1. bare Ru(0001), reaction [C5H7O2]* + HfCp2Me2 → Me* + [C5H7O2]Hf(C5H5)2Me* (HfCp2Me2 = bis(cyclopentadienyl)dimethylhafnium) at a full inhibitor layer of acetylacetone (enol) (bound by Hacac → C5H7O2* + ½ H2; 2.5 per nm²), less one molecule per cell,, 1.57 nm² cell, gas at 10 Pa: transition-state theory on r2SCAN+rVV10 (remark: not checked against measurements; from a constrained structure, not a true saddle; the product can fall back, so it assumes a further step that takes 1 s; with estimated vibrations) log10 of the net rate per site in s⁻¹, ignoring competing reactions (150 °C) 2.6, log10 of the net rate per site in s⁻¹, ignoring competing reactions (250 °C) 1.6, log10 of the net rate per site in s⁻¹, ignoring competing reactions (350 °C) -0.1
2. α-cristobalite SiO2(101) with 4.9 Si-H per nm², reaction Si-H* + HfCp(NMe2)3 → Si-NMe2* + HfH(C5H5)(NMe2)2 (HfCp(NMe2)3 = (cyclopentadienyl)tris(dimethylamido)hafnium), 1.63 nm² cell, gas at 10 Pa: transition-state theory on HSE06-D3(BJ)//r2SCAN+rVV10 (remark: r2SCAN+rVV10 missed its lab check on sticking probabilities) log10 of the net rate per site in s⁻¹, ignoring competing reactions (150 °C) -4.8, log10 of the net rate per site in s⁻¹, ignoring competing reactions (250 °C) -4.8, log10 of the net rate per site in s⁻¹, ignoring competing reactions (350 °C) -4.7, log10 of the net rate per site in s⁻¹, ignoring competing reactions (450 °C) -4.7
3. bare Cu(111), reaction NiCp2 → C10H9Ni* + H* (by C-H scission; NiCp2 = bis(cyclopentadienyl)nickel) at a full inhibitor layer of aniline (bound by aniline → C6H6N* + ½ H2; 5.4 per nm²), less one molecule per cell,, 1.48 nm² cell, gas at 10 Pa: transition-state theory on rev-vdW-DF2//r2SCAN+rVV10 (remark: not checked against measurements; assumes that the H is carried off; with estimated vibrations) log10 of the net rate per site in s⁻¹, ignoring competing reactions (150 °C) -30.0, log10 of the net rate per site in s⁻¹, ignoring competing reactions (250 °C) -24.2, log10 of the net rate per site in s⁻¹, ignoring competing reactions (350 °C) -20.2
4. bare Co(0001), reaction [C2H5O]* + HfCl4 → Cl* + [C2H5O]HfCl3 at a full inhibitor layer of ethanol (bound by EtOH → C2H5O* + ½ H2; 5.4 per nm²), 1.47 nm² cell, gas at 10 Pa: transition-state theory on optB88-vdW//r2SCAN+rVV10 (remark: not checked against measurements; a lower path may exist; from a constrained structure, not a true saddle; the top may be a constrained point on the way into the layer; with estimated vibrations) log10 of the net rate per site in s⁻¹, ignoring competing reactions (150 °C) -5.6, log10 of the net rate per site in s⁻¹, ignoring competing reactions (250 °C) -4.7, log10 of the net rate per site in s⁻¹, ignoring competing reactions (350 °C) -4.0
5. a-Al2O3 with an OH site density of 7.2 sites/nm², reaction C10H23OSi* + H2 → C10H24OSi + H* at a full inhibitor layer of (dimethylamino)dimethyl(octyl)silane (bound by SiMe2(nOct)(NMe2) + H* → SiC10H23* + C2H7N; 2.7 per nm²), 1.11 nm² cell, gas at 10 Pa: transition-state theory on r2SCAN+rVV10 (remark: this method missed its lab check on layers' densities and losses; crowded by its periodic images; includes a surface proton's move; one patch of a glass that a learned potential made; the loss may only thin the layer; the slab has a lower form) log10 of the net rate per site in s⁻¹, ignoring competing reactions (150 °C) -20.2, log10 of the net rate per site in s⁻¹, ignoring competing reactions (250 °C) -14.4, log10 of the net rate per site in s⁻¹, ignoring competing reactions (350 °C) -11.3, log10 of the net rate per site in s⁻¹, ignoring competing reactions (450 °C) -9.3
6. bare TiN(100), reaction MoCl5 → MoCl4* + Cl* at a full inhibitor layer of iodoethane (bound by EtI → C2H5* + I*; 1.7 per nm²), less one molecule per cell,, 1.78 nm² cell, gas at 10 Pa: transition-state theory on r2SCAN+rVV10 (remark: not checked against measurements; an unconfirmed saddle; its electronic state is in doubt; the inhibitors move aside, over an unknown barrier; the product can fall back, so it assumes a further step that takes 1 s; with estimated vibrations) log10 of the net rate per site in s⁻¹, ignoring competing reactions (250 °C) 1.5, log10 of the net rate per site in s⁻¹, ignoring competing reactions (400 °C) 1.3, log10 of the net rate per site in s⁻¹, ignoring competing reactions (550 °C) 1.2
7. clean Mo(110) surface, reaction MoO2Cl2 → MoO2Cl2* (between the inhibitors) at a full inhibitor layer of CF3C2H4SH (bound by CF3C2H4SH → C3H4SF3* + ½ H2; 5.9 per nm²), less one molecule per cell,, 1.54 nm² cell, gas at 10 Pa: transition-state theory on rev-vdW-DF2//r2SCAN+rVV10 (remark: not checked against measurements; from a constrained structure, not a true saddle; the reference layer relaxed to a lower form; the top may be a constrained point on the way into the layer; with estimated vibrations) log10 of the net rate per site in s⁻¹, ignoring competing reactions (250 °C) -6.0, log10 of the net rate per site in s⁻¹, ignoring competing reactions (400 °C) -4.7, log10 of the net rate per site in s⁻¹, ignoring competing reactions (550 °C) -3.9
8. clean W(110) surface, reaction AlMe2(OiPr) → AlC4H10O* + CH3* (AlMe2(OiPr) = isopropoxodimethylaluminium) at a full inhibitor layer of butanethiol (bound by BuSH → C4H9S* + ½ H2; 6.1 per nm²), 1.48 nm² cell, gas at 10 Pa: transition-state theory on rev-vdW-DF2//r2SCAN+rVV10 (remark: not checked against measurements; from a constrained structure, not a true saddle; the final products' energy is unknown; the inhibitors move aside, over an unknown barrier; the top may be a constrained point on the way into the layer; with estimated vibrations) log10 of the net rate per site in s⁻¹, ignoring competing reactions (150 °C) -42.7, log10 of the net rate per site in s⁻¹, ignoring competing reactions (250 °C) -35.1, log10 of the net rate per site in s⁻¹, ignoring competing reactions (350 °C) -29.9